[r2SCAN+rVV10] organosilicate glass (SiCOH) with CH3/Si = 2/3 (Si27C18O45H54 model), one NH3 molecule, at one cell's bottleneck, centred 2.18 Å from the nearest atom of the undisturbed glass, closest contact H to H 2.12 Å, at the transition state (remark: the glass is a bond-switching model): Bader charge of the molecule = 0.00 e, longest bond length in the molecule = 1.019 Å, largest displacement of an atom of the glass = 0.84 Å, strain energy of the glass = 0.11 eV
[r2SCAN+rVV10] amorphous BN with sp² bonding, one H2 molecule, at one cell's bottleneck, in a ring of 8 B and 8 N atoms, centred 2.03 Å from the nearest atom of the undisturbed glass, closest contact H to B 2.16 Å, at the transition state (remark: the glass is a bond-switching model; for the intact gas, which may also react with the glass): Bader charge of the molecule = 0.00 e, bond length in the molecule = 0.742 Å, largest displacement of an atom of the glass = 0.23 Å, strain energy of the glass = 0.14 eV
[r2SCAN+rVV10] amorphous InGaZnO4, one H2O molecule, at one cell's lowest site, centred 2.01 Å from the nearest atom of the undisturbed glass, closest contact H to O 1.46 Å, at rest (remark: a learned potential made the glass; for the intact gas, which may also react with the glass): Bader charge of the molecule = -0.03 e, longest bond length in the molecule = 1.019 Å, largest displacement of an atom of the glass = 0.27 Å, strain energy of the glass = 0.51 eV
[r2SCAN+rVV10] Si4O5N2 glass, one HF molecule, at one cell's bottleneck, in a ring of 8 Si, 1 N and 7 O atoms, centred 2.34 Å from the nearest atom of the undisturbed glass, closest contact H to O 1.80 Å, at the transition state (remark: a learned potential made the glass; for the intact gas, which may also react with the glass; one of the path's saddles is unconfirmed, so the barrier may be too low; the top is approximate, as no saddle converged): Bader charge of the molecule = -0.02 e, bond length in the molecule = 0.945 Å, largest displacement of an atom of the glass = 0.20 Å, strain energy of the glass = 0.11 eV
[r2SCAN+rVV10] hydrogenated amorphous silicon, with 10% H (modelled as H12Si108), one NH3 molecule, at one cell's lowest site, centred 2.64 Å from the nearest atom of the undisturbed glass, closest contact H to H 1.87 Å, at rest (remark: a learned potential made the glass; bonds of the glass change; counted from a lower form of the glass): Bader charge of the molecule = -0.01 e, longest bond length in the molecule = 1.032 Å, largest displacement of an atom of the glass = 3.04 Å, strain energy of the glass = 0.64 eV
[r2SCAN+rVV10] low-density non-crystalline SiO2, one H2 molecule, at one cell's lowest site, centred 2.75 Å from the nearest atom of the undisturbed glass, closest contact H to O 2.54 Å, at rest (remark: the glass is a bond-switching model): Bader charge of the molecule = 0.01 e, bond length in the molecule = 0.745 Å, largest displacement of an atom of the glass = 0.05 Å, strain energy of the glass = 0.01 eV
[r2SCAN+rVV10] amorphous SiO2 containing one OH for every six silicon atoms (simulated as Si36O75H6), one CO2 molecule, at one cell's bottleneck, in a ring of 10 Si and 10 O atoms, centred 2.44 Å from the nearest atom of the undisturbed glass, closest contact C to O 2.59 Å, at the transition state (remark: the glass is a bond-switching model): Bader charge of the molecule = -0.04 e, longest bond length in the molecule = 1.168 Å, largest displacement of an atom of the glass = 0.24 Å, strain energy of the glass = 0.17 eV
[r2SCAN+rVV10] Ga2O3 glass, one H2O molecule, at one cell's lowest site, centred 2.24 Å from the nearest atom of the undisturbed glass, closest contact H to O 1.45 Å, at rest (remark: a learned potential made the glass; bonds of the glass change; for the intact gas, which may also react with the glass; a lower site may be missing): Bader charge of the molecule = -0.01 e, longest bond length in the molecule = 1.017 Å, largest displacement of an atom of the glass = 0.87 Å, strain energy of the glass = 1.17 eV
[r2SCAN+rVV10] amorphous hydrogenated silicon nitride (SiN:H) with 20 atomic percent hydrogen (simulation cell Si44N62H26), one H2O molecule, at one cell's lowest site, centred 2.04 Å from the nearest atom of the undisturbed glass, closest contact O to H 1.95 Å, at rest (remark: the glass is a bond-switching model; for the intact gas, which may also react with the glass): Bader charge of the molecule = -0.02 e, longest bond length in the molecule = 0.979 Å, largest displacement of an atom of the glass = 0.28 Å, strain energy of the glass = 0.08 eV
[r2SCAN+rVV10] amorphous SiOCN with 11% H (modelled as Si40O40N18C10H14), one triplet O2 molecule, at one cell's lowest site, centred 3.26 Å from the nearest atom of the undisturbed glass, closest contact O to H 2.99 Å, at rest (remark: the glass is a bond-switching model; the search can miss sites where the gas takes an electron or reacts): Bader charge of the molecule = -0.02 e, share of the free molecule's spin that stays on it = 0.99, bond length in the molecule = 1.224 Å, largest displacement of an atom of the glass = 0.02 Å, strain energy of the glass = 0.00 eV
[r2SCAN+rVV10] borophosphosilicate glass with three B and two P to 14 Si (modelled as Si28B6P4O75), one HCl molecule, at one cell's lowest site, centred 3.12 Å from the nearest atom of the undisturbed glass, closest contact H to O 1.72 Å, at rest (remark: the glass is a bond-switching model; for the intact gas, which may also react with the glass): Bader charge of the molecule = -0.02 e, bond length in the molecule = 1.328 Å, largest displacement of an atom of the glass = 0.13 Å, strain energy of the glass = 0.08 eV
[r2SCAN+rVV10] amorphous Sc2O3, one H2O molecule, at one cell's lowest site, centred 1.94 Å from the nearest atom of the undisturbed glass, closest contact H to O 1.34 Å, at rest (remark: a learned potential made the glass; for the intact gas, which may also react with the glass): Bader charge of the molecule = -0.06 e, longest bond length in the molecule = 1.071 Å, largest displacement of an atom of the glass = 0.47 Å, strain energy of the glass = 0.78 eV
[r2SCAN+rVV10] amorphous fluorinated silicon oxide (SiOF) with 7 at.% fluorine (simulation cell Si36F8O68), one NH3 molecule, at one cell's bottleneck, centred 2.37 Å from the nearest atom of the undisturbed glass, closest contact H to F 1.89 Å, at the transition state (remark: the glass is a bond-switching model): Bader charge of the molecule = 0.04 e, longest bond length in the molecule = 1.017 Å, largest displacement of an atom of the glass = 0.49 Å, strain energy of the glass = 0.25 eV
[r2SCAN+rVV10] a-C:H (36 at.% H, C96H54), one triplet O2 molecule, at one cell's bottleneck, in a ring of 23 C atoms, centred 1.54 Å from the nearest atom of the undisturbed glass, closest contact O to H 2.02 Å, at the transition state (remark: the glass is a bond-switching model; the search can miss sites where the gas takes an electron or reacts; the top is approximate, as no saddle converged): Bader charge of the molecule = -0.23 e, share of the free molecule's spin that stays on it = 0.87, bond length in the molecule = 1.246 Å, largest displacement of an atom of the glass = 0.69 Å, strain energy of the glass = 0.62 eV
[r2SCAN+rVV10] phosphosilicate glass (PSG) with P:Si = 1:8 (Si32P4O74 model), one CO2 molecule, at one cell's lowest site, centred 2.86 Å from the nearest atom of the undisturbed glass, closest contact C to O 2.83 Å, at rest (remark: the glass is a bond-switching model): Bader charge of the molecule = -0.03 e, longest bond length in the molecule = 1.171 Å, largest displacement of an atom of the glass = 0.12 Å, strain energy of the glass = 0.02 eV
[r2SCAN+rVV10] amorphous SiBCN with 8% H (modelled as Si28B24N54C8H10), one H2O molecule, at one cell's bottleneck, in a ring of 4 Si, 5 B and 9 N atoms, centred 1.78 Å from the nearest atom of the undisturbed glass, closest contact O to H 1.86 Å, at the transition state (remark: the glass is a bond-switching model; for the intact gas, which may also react with the glass; a lower path may be missing): Bader charge of the molecule = -0.02 e, longest bond length in the molecule = 0.973 Å, largest displacement of an atom of the glass = 0.40 Å, strain energy of the glass = 0.16 eV
[r2SCAN+rVV10] amorphous Si2N2O, one N2 molecule, at one cell's lowest site, centred 2.62 Å from the nearest atom of the undisturbed glass, closest contact N to N 2.71 Å, at rest (remark: a learned potential made the glass; for the intact gas, which may also react with the glass): Bader charge of the molecule = -0.06 e, bond length in the molecule = 1.112 Å, largest displacement of an atom of the glass = 0.11 Å, strain energy of the glass = 0.06 eV
[r2SCAN+rVV10] low-k organosilicate glass (SiCOH) with a 1:3 CH3:Si ratio (Si30C10O55H30 supercell), one CO2 molecule, at one cell's lowest site, centred 2.87 Å from the nearest atom of the undisturbed glass, closest contact O to H 2.83 Å, at rest (remark: the glass is a bond-switching model): Bader charge of the molecule = -0.02 e, longest bond length in the molecule = 1.170 Å, largest displacement of an atom of the glass = 0.19 Å, strain energy of the glass = 0.02 eV
[r2SCAN+rVV10] organosilicate glass (SiCOH) with one methyl group to each Si (modelled as Si22C22O33H66), one HF molecule, at one cell's lowest site, centred 1.72 Å from the nearest atom of the undisturbed glass, closest contact H to O 1.62 Å, at rest (remark: the glass is a bond-switching model): Bader charge of the molecule = -0.06 e, bond length in the molecule = 0.960 Å, largest displacement of an atom of the glass = 0.93 Å, strain energy of the glass = 0.10 eV
[r2SCAN+rVV10] hydrogen-free a-SiOC containing 9 at.% carbon (Si42C10O64 cell), one N2 molecule, at one cell's bottleneck, in a ring of 9 Si and 9 O atoms, centred 2.44 Å from the nearest atom of the undisturbed glass, closest contact N to O 2.56 Å, at the transition state (remark: the glass is a bond-switching model; for the intact gas, which may also react with the glass): Bader charge of the molecule = -0.01 e, bond length in the molecule = 1.111 Å, largest displacement of an atom of the glass = 0.21 Å, strain energy of the glass = 0.13 eV
[r2SCAN+rVV10] amorphous Si36N22C28H54 (SiCN:H, [H] = 39 at.%), one NO molecule, at one cell's bottleneck, in a ring of 12 Si, 5 C and 7 N atoms, centred 1.37 Å from the nearest atom of the undisturbed glass, closest contact O to H 2.02 Å, at the transition state (remark: the glass is a bond-switching model; the search can miss sites where the gas takes an electron or reacts; the top is approximate, as no saddle converged): Bader charge of the molecule = -0.10 e, share of the free molecule's spin that stays on it = 0.96, bond length in the molecule = 1.170 Å, largest displacement of an atom of the glass = 1.12 Å, strain energy of the glass = 0.66 eV
[r2SCAN+rVV10] organosilicate glass (SiCOH) with CH2 as a quarter of its bridges (modelled as Si32C16O48H32), one HF molecule, at one cell's bottleneck, in a ring of 7 Si and 7 O atoms, centred 2.42 Å from the nearest atom of the undisturbed glass, closest contact H to O 1.59 Å, at the transition state (remark: the glass is a bond-switching model): Bader charge of the molecule = -0.05 e, bond length in the molecule = 0.954 Å, largest displacement of an atom of the glass = 0.27 Å, strain energy of the glass = 0.16 eV
[r2SCAN+rVV10] hydrogenated amorphous silicon carbonitride (SiCN:H) with 21% H (modelled as Si46N32C26H28), one H2O molecule, at one cell's lowest site, centred 2.05 Å from the nearest atom of the undisturbed glass, closest contact H to H 2.00 Å, at rest (remark: the glass is a bond-switching model; for the intact gas, which may also react with the glass): Bader charge of the molecule = -0.02 e, longest bond length in the molecule = 0.978 Å, largest displacement of an atom of the glass = 0.50 Å, strain energy of the glass = 0.15 eV
[r2SCAN+rVV10] amorphous Al2O3, one H2 molecule, at one cell's lowest site, centred 2.5 Å from the nearest atom of the undisturbed glass, closest contact H to O 2.28 Å, at rest (remark: a learned potential made the glass): Bader charge of the molecule = -0.02 e, bond length in the molecule = 0.744 Å, largest displacement of an atom of the glass = 0.07 Å, strain energy of the glass = 0.03 eV
[r2SCAN+rVV10] silicon-rich amorphous SiN:H containing 13 at.% hydrogen (modeled as Si52N56H16), one H2O molecule, at one cell's lowest site, centred 1.98 Å from the nearest atom of the undisturbed glass, closest contact H to H 1.79 Å, at rest (remark: the glass is a bond-switching model; for the intact gas, which may also react with the glass): Bader charge of the molecule = -0.03 e, longest bond length in the molecule = 0.991 Å, largest displacement of an atom of the glass = 0.28 Å, strain energy of the glass = 0.21 eV
[r2SCAN+rVV10] amorphous hydrogenated silicon carbide (a-SiC:H) containing 42 at.% hydrogen (Si40C44H60 model), one CH4 molecule, at one cell's lowest site, centred 2.69 Å from the nearest atom of the undisturbed glass, closest contact H to H 2.19 Å, at rest (remark: the glass is a bond-switching model): Bader charge of the molecule = -0.01 e, longest bond length in the molecule = 1.094 Å, largest displacement of an atom of the glass = 0.04 Å, strain energy of the glass = 0.00 eV
[r2SCAN+rVV10] HfO2 glass, one N2 molecule, at one cell's lowest site, centred 1.79 Å from the nearest atom of the undisturbed glass, closest contact N to O 2.26 Å, at rest (remark: a learned potential made the glass; bonds of the glass change; for the intact gas, which may also react with the glass): Bader charge of the molecule = -0.16 e, bond length in the molecule = 1.112 Å, largest displacement of an atom of the glass = 1.28 Å, strain energy of the glass = 0.95 eV, strain energy that stays once the gas is removed = 0.36 eV